Q: What does MS2 give for NaLi$_2$Au$_3$C$_6$ (space group R32, No. 155)?
A: The E$_{mix}$ (ref. LiAuC$_2$ and NaAuC$_2$, both P$\bar{6}$m2) is 0.692 meV per atom.

Q: What does SCAN give for NiSe$_6$IBr (space group P1, No. 1) (remark: doubtful: it includes the strain energy of another functional's geometry)?
A: The E$_{mix}$ (ref. NiSe$_6$Br$_2$ and NiSe$_6$I$_2$, both P$\bar{1}$) is 2.044 meV per atom.

Task: estimate the vdW-DF2 result for RbOsF6 (space group R-3m).
Answer: volume per atom 17.1 Å^3/atom

Q: What does DFT-PBEsol give for ScZn$_2$ (space group P$\bar{6}$2m, No. 189)?
A: The bulk modulus B$_0$ is 89 GPa.

Task: estimate the DFT-r2SCAN result for Mg$_3$Ir$_2$RhSi$_3$ (space group P$\bar{6}$2m, No. 189).
Answer: volume per atom 14.7 Å^3/atom

Task: estimate the DFT-PBEsol result for Mg$_3$CdHg$_2$Se$_2$Te$_4$ (space group P1, No. 1) (remark: doubtful: it relaxed to a cell whose proportions differ from the given one's by over 8%).
Answer: volume per atom 31.5 Å^3/atom

Task: estimate the r2SCAN+SOC result for kotulskite (PdTe) (space group P63/mmc) (-0.75% uniaxial strain along [0001]) (remark: doubtful).
Answer: mean Fermi speed 5.353 10⁵ m/s

Q: What does DFT-PBEsol give for LaY$_2$Al$_9$ (space group R$\bar{3}$m, No. 166)?
A: The near-Fermi-level density of states (DOS, window half-width ≈ 0.4 eV) is 0.501 states/eV per atom, the isotropic shear modulus μ (Hill approximation) is 44.41 GPa, the aggregate Young's modulus Y (VRH) is 112.5 GPa, the elastic modulus C$_{11}$ is 141.0 GPa, the elastic modulus C$_{12}$ is 46.04 GPa and the elastic modulus C$_{13}$ is 49.71 GPa.

Task: estimate the HSE06+D3(BJ) result for YHBr$_2$ (space group P6$_3$/mmc, No. 194).
Answer: volume per atom 21.1 Å^3/atom

Task: estimate the HISS result for Pb$_2$IrRhN$_2$ (space group Pmmm, No. 47) (remark: without LO-TO splitting).
Answer: ω$_{max}$(Γ) 859 cm-1

Q: What does DFT-r2SCAN give for BaPdO$_3$ (space group C2/m, No. 12)?
A: The calculated smallest valence-to-conduction band gap at the same k-point is 2.046 eV.

Task: estimate the LAK result for NaCa$_4$B$_3$N$_6$ (space group Im$\bar{3}$m, No. 229).
Answer: harmonic average of the effective mass of holes over crystal directions 0.822 mₑ

Task: estimate the PET-OMat-S (machine-learned potential) result for MgHgSn2As4 (space group I-4).
Answer: isotropic shear modulus μ (Hill approximation) 21.25 GPa, aggregate Young's modulus Y (VRH) 55.02 GPa, elastic modulus C$_{11}$ 62.67 GPa, elastic modulus C$_{12}$ 36.00 GPa, elastic modulus C$_{13}$ 35.61 GPa and elastic modulus C$_{33}$ 61.94 GPa

Task: estimate the r2SCAN+SOC result for In$_4$NSb$_3$ (space group R3m, No. 160).
Answer: heat of formation 0.08 eV per atom

Q: What does SevenNet-0 (machine-learned potential) give for HfCu5Al4 (space group P4/mmm) (remark: doubtful: it relaxed to a cell whose proportions differ from the given one's by over 8%)?
A: The lowest zone-centre optic mode frequency (negative when imaginary) is 49.57 cm-1.

Task: estimate the DFT-HSE06 result for ScCo$_2$Sn (space group Fm$\bar{3}$m, No. 225) (at a pressure of 15 GPa).
Answer: magnetic moment 0.52 μ_B/atom
When ScCo2Sn (Fm-3m) at ambient pressure is measured, the saturation moment per atom is 0.255 μB (at 4.2 or 5 K).